Simulation summary

Calculations on Cu1 Fe3 Sb4 Te4 (Pm) with DFT (PBEsol) (remark: not the ground state) yield an energy of mixing from CuSbTe and FeSbTe in the Pnma structure of 0.677 meV/atom, a Poisson's ratio (Hill average) of 0.371, a longitudinal speed of sound in a polycrystal of 3.116 km/s, a transverse speed of sound in a polycrystal of 1.410 km/s and an elastic Debye temperature of 157.1 K.